{"compound": "monoclinic ZrO2(010) between TiN(001) electrodes with 5.5 more O per nm²", "system": "Zr atom (bonded to 6 O at 2.03 to 2.31 Å and 1 F at 2.14 Å; bonded to the added F; 3.3 Å into the monoclinic ZrO2(010) from the electrode's outer plane) at F on O's site (2.0 Å into the monoclinic ZrO2(010) from the electrode's outer plane) in a stack", "method": "PBEsol ΔSCF on r2SCAN geometries", "remark": "atoms' shifts narrowly missed their lab check; one small model of the interface; without the defect, a final state screened by an electron from the metal, up to 1 eV under the poorly screened one; a final state screened by an electron from the metal, up to 1 eV under the poorly screened one", "Zr 3d CLS vs. the same atom with the defect absent [eV]": 0.16, "Zr 3d binding-energy shift excluding final-state screening, vs. the same atom with no defect [eV]": 0.19, "final-state contribution to the Zr 3d core-level shift relative to the same atom without the defect [eV]": -0.03}
{"compound": "hexagonal La2O3", "space_group": "P-3m1", "system": "Zr on La's site next to a vacancy of O, charge +3, on the O site with 4 La at 2.37 to 2.45 Å, atom: Zr with 6 O at 2.14 to 2.18 Å, part of the defect", "method": "r2SCAN ΔSCF", "remark": "such values missed their lab check, which had only other elements", "Zr 3d core-level shift with respect to Zr_La in the +1 charge state [eV]": 0.04, "initial-state Zr 3d binding-energy shift with respect to the Zr_La defect with charge +1 [eV]": -0.05, "final-state contribution to the Zr 3d core-level shift relative to Zr on the La site in charge state +1 [eV]": 0.09}
{"compound": "monoclinic ZrO2", "system": "(H_{i} + Hf_{Zr}) complex, charge +1, atom: Zr with 7 O at 2.04 to 2.25 Å, 2.7 Å from the defect", "method": "HSE06 ΔSCF on r2SCAN geometries", "remark": "such values missed their lab check, which had only other elements", "ΔBE(Zr 3d) vs. defect-free bulk [eV]": 0.38}
{"compound": "amorphous ZrO2 on amorphous Al2O3", "system": "Zr atom (bonded to 5 O at 2.02 to 2.13 Å; 3.6 Å from the defect's centre; 0.8 Å into the amorphous ZrO2 from the interface) at an O vacancy (charge 0; 4.1 Å into the amorphous ZrO2 from the interface) in a stack", "method": "r2SCAN ΔSCF on HSE06 geometries", "remark": "atoms' shifts narrowly missed their lab check; one small model of the interface; includes a wider rearrangement of the stack", "Zr 3d BE shift (reference: mean peak position inside the amorphous ZrO2, defect absent) [eV]": -0.47}
{"compound": "HfZrO4", "space_group": "Pc", "system": "W on Hf's site next to a vacancy of Zr, polar orthorhombic phase, Hf and Zr in alternate (001) planes, charge 0, atom: Zr with 6 O at 1.98 to 2.30 Å, 3.4 Å from the defect", "method": "r2SCAN ΔSCF", "remark": "such values missed their lab check, which had only other elements", "ΔBE(Zr 3d) vs. defect-free bulk [eV]": 0.24, "initial-state contribution to the Zr 3d core-level shift relative to the perfect crystal [eV]": 0.27, "final-state contribution to the Zr 3d core-level shift relative to the perfect crystal [eV]": -0.03}